Calculated properties

double perovskite CaFeTi2O6 by r2SCAN+U => incompressibility 208 GPa
PbPt2O4 (space group P-1) by r2SCAN => incompressibility 105 GPa
hexagonal LiErSn (space group P63mc) by r2SCAN => incompressibility 59 GPa
tetragonal Ti4WIr3 (space group I4/mmm) by r2SCAN => incompressibility 235 GPa
rhombohedral NiCr2GeO6 (space group R3) by r2SCAN+U => incompressibility 227 GPa
V3Sb4 (space group C2/m) by r2SCAN => incompressibility 79 GPa
monoclinic Y4Ni2Zn3 (space group P2/m) by r2SCAN => incompressibility 67 GPa
tetragonal MnNi12Si3 (space group P4/mmm) by r2SCAN => incompressibility 223 GPa
tetragonal CaPtGe3 (space group I4mm) by r2SCAN => incompressibility 93 GPa
monoclinic BaCaFeN2 (space group C2/m) by r2SCAN => incompressibility 58 GPa
InMo3Se3 (space group P63/m) by r2SCAN+rVV10 => incompressibility 46 GPa
trigonal Ti3MoGa2C2 (space group P3m1) by r2SCAN => incompressibility 166 GPa
cubic HfTaFeCo (space group F-43m) by r2SCAN => incompressibility 181 GPa
hexagonal Dy3CuGeSe7 (space group P63) by r2SCAN => incompressibility 57 GPa
hexagonal Sc2GeN (space group P63/mmc) by r2SCAN => incompressibility 131 GPa
tetragonal BaMgSbF (space group P4/nmm) by r2SCAN+rVV10 => incompressibility 44 GPa
Zr2Be17 (space group R-3m) by r2SCAN => incompressibility 131 GPa
orthorhombic Sr3YSe4 (space group Cmmm) by r2SCAN+rVV10 => incompressibility 56 GPa
monoclinic Co4Al13 (space group C2/m) by r2SCAN => incompressibility 130 GPa
Ti2Pd3Pt (space group Cmmm) by r2SCAN => incompressibility 194 GPa
trigonal BaAu2Zn2In (space group P-3m1) by r2SCAN => incompressibility 66 GPa
cubic InGa3As4 (space group P-43m) by r2SCAN+rVV10 => incompressibility 70 GPa
Ba3Zr2S6 (space group R-3c) by r2SCAN+rVV10 => incompressibility 61 GPa
hexagonal CuSc4N3 (space group P63/mmc) by r2SCAN => incompressibility 148 GPa
Sc5GeSe5 (space group C2/m) by r2SCAN => incompressibility 73 GPa
orthorhombic NbVMn (space group Imma) by r2SCAN => incompressibility 163 GPa
orthorhombic SrAuZn2Al (space group Imm2) by r2SCAN => incompressibility 67 GPa
monoclinic IrO2F (space group Cc) by r2SCAN => incompressibility 80 GPa
tetragonal V5Mn4Ir (space group P4/mmm) by r2SCAN => incompressibility 113 GPa
tetragonal LaYIr4Si4 (space group P4/mmm) by r2SCAN => incompressibility 167 GPa
cubic GaSi64 (space group P-43m) by r2SCAN => incompressibility 95 GPa
rhombohedral V3Ru4Ge (space group R-3m) by r2SCAN => incompressibility 250 GPa